With ωB97M-V/SMD//B3LYP-D4, we obtain for the intermediate in the aqueous cleavage of the Ge-H bond of GeH(GeH3)2-H (a cluster model of germanium) by OH⁻ (1 further explicit water, etchant at 1 mol/L, direct path with no adduct; at this point: with the bond broken and a new group on the center) an intrinsic atomic orbital charge on the central Ge of 0.57 e, an intrinsic atomic orbital charge on the leaving H of -0.63 e and a Ge-O Wiberg bond order (new bond) of 0.77.